At the r2SCAN+rVV10 level, the (001) surface of C14H6K2O18Tb2 in P-1 (K termination above O, from the bulk band edges) (remark: 4f levels left out) shows an ionization potential of 6.88 eV. At the hybrid DFT (HSE06) level, Mn_i in beta-Si3N4 shows a zero phonon line (electron capture at charge +2) of 2.93 eV, a relaxation energy (electron capture at charge +2) of 0.57 eV, a mean phonon energy (electron capture at charge +2) of 89 meV, a lower bound on the Huang Rhys factor (electron capture at charge +2) of 6.4, a classical barrier to nonradiative capture (electron capture at charge +2) of 2.45 eV and an emission peak if radiative (electron capture at charge +2) of 2.36 eV. According to r2SCAN with HSE06 band edges, Cl_O in Na2Sb4O7 in C2/c (8f (0.21, 0.32, 0.04), growth conditions giving the lowest defect formation energy) (remark: further charges may be stable) has a formation energy with Fermi level in mid gap of 1.10 eV. According to DFT (r2SCAN), the (10-11) surface of Chevrel-phase LaMo6Se8 (a half-occupied layer of La termination above Se) has a work function of 4.53 eV.